Calculated properties

Q: What does r2SCAN give for amorphous Si0.31Sb0.15Te0.54 (remark: a learned potential made the glass)?
A: The static relative permittivity is 16.3.

Q: What does r2SCAN give for amorphous Si0.65Sr0.35O1.65 (remark: a learned potential made the glass)?
A: The static relative permittivity is 7.43.

Task: estimate the r2SCAN result for amorphous In0.66Al0.22Zn0.12O1.44 (remark: a learned potential made the glass).
Answer: static relative permittivity 14.6

Task: estimate the r2SCAN result for amorphous Si0.71P0.17Al0.12O2.02 (remark: a learned potential made the glass).
Answer: static relative permittivity 4.13

Q: What does r2SCAN give for amorphous In0.63Sn0.3Zn0.07Ox (remark: a learned potential made the glass)?
A: The static relative permittivity is 15.4.

Q: What does r2SCAN give for amorphous Hf95Al5 oxide (remark: a learned potential made the glass)?
A: The static relative permittivity is 17.6.

Task: estimate the r2SCAN result for amorphous Hf0.43Zr0.24La0.06Te0.27O1.97 (remark: a learned potential made the glass).
Answer: static relative permittivity 18.9

Q: What does r2SCAN give for amorphous boron silicon oxynitride (Si/(B+Si) = 0.47, N/(N+O) = 0.45) (remark: a learned potential made the glass)?
A: The static relative permittivity is 4.93.

Task: estimate the r2SCAN result for amorphous Zr61La24Hf15 oxynitride with 48% N (remark: a learned potential made the glass).
Answer: static relative permittivity 27.0

Q: What does r2SCAN give for amorphous Nb0.62Ti0.2Si0.07Te0.11O2.31 (remark: a learned potential made the glass)?
A: The static relative permittivity is 21.5.

Q: What does r2SCAN give for amorphous Al80Mg20 oxynitride with 9% N (remark: a learned potential made the glass)?
A: The static relative permittivity is 8.52.

Task: estimate the r2SCAN result for amorphous Hf0.75Ta0.15Al0.1O2.02 (remark: a learned potential made the glass).
Answer: static relative permittivity 18.8

Q: What does r2SCAN give for amorphous Ge37Te29Se28S6 (remark: a learned potential made the glass)?
A: The static relative permittivity is 14.5.

Q: What does r2SCAN give for amorphous Sn50In35Al15 oxide (remark: a learned potential made the glass)?
A: The static relative permittivity is 14.8.

Q: What does r2SCAN give for amorphous Al59Zr41 oxide (remark: a learned potential made the glass)?
A: The static relative permittivity is 15.2.

Task: estimate the r2SCAN result for amorphous La46Si35Ti19 oxide (remark: a learned potential made the glass).
Answer: static relative permittivity 16.5

Task: estimate the r2SCAN result for amorphous silicon calcium aluminum oxynitride (Ca/(Si+Ca+Al) = 0.22, Al/(Si+Ca+Al) = 0.21, N/(N+O) = 0.21) (remark: a learned potential made the glass).
Answer: static relative permittivity 8.13

Task: estimate the r2SCAN result for amorphous zirconium yttrium strontium hafnium oxynitride (Y/(Zr+Y+Sr+Hf) = 0.25, Sr/(Zr+Y+Sr+Hf) = 0.23, Hf/(Zr+Y+Sr+Hf) = 0.12, N/(N+O) = 0.48) (remark: a learned potential made the glass).
Answer: static relative permittivity 22.9

Q: What does r2SCAN give for amorphous hafnium lutetium oxynitride (Lu/(Hf+Lu) = 0.28, N/(N+O) = 0.15) (remark: a learned potential made the glass)?
A: The static relative permittivity is 20.1.

Task: estimate the r2SCAN result for amorphous InGaOx (In:Ga = 80:20) (remark: a learned potential made the glass).
Answer: static relative permittivity 16.5

Q: What does r2SCAN give for amorphous silicon-nitrogen-hydrogen (45 at.% Si, 15 at.% N and 40 at.% H, ρ = 2.065 g/cm³) (remark: a learned potential made the glass)?
A: The static relative permittivity is 8.87.

Q: What does r2SCAN give for amorphous Al49La29Hf13Si9 oxynitride with 25% N (remark: a learned potential made the glass)?
A: The static relative permittivity is 15.2.

Task: estimate the r2SCAN result for amorphous In48Ga32Sn20 oxide (remark: a learned potential made the glass).
Answer: static relative permittivity 14.9

Task: estimate the r2SCAN result for amorphous silicon calcium yttrium oxynitride (Ca/(Si+Ca+Y) = 0.32, Y/(Si+Ca+Y) = 0.18, N/(N+O) = 0.47) (remark: a learned potential made the glass).
Answer: static relative permittivity 11.5